Simulation summary

With r²SCAN ΔSCF on r²SCAN+rVV10 geometries, we obtain for a Si atom (bonded to 2 H and Si, and to O of the surface) of intact adsorbed Si2H6 on hydroxylated monoclinic HfO2(-111), with 2.3 terminal OH and 2.3 bridging OH per nm² (coverage 0.76 per nm²) (remark: not checked against measurements) a Si 2p3/2 binding energy shift relative to Si bonded to 3 H and Si in gas-phase Si2H6 of -0.86 eV, an initial-state contribution to the Si 2p3/2 core-level shift relative to Si bonded to 3 H and Si in gas-phase Si2H6 of 0.73 eV and a core-hole screening contribution to the Si 2p3/2 binding energy shift with respect to Si bound to 3 H and another Si in gaseous Si2H6 of -1.59 eV.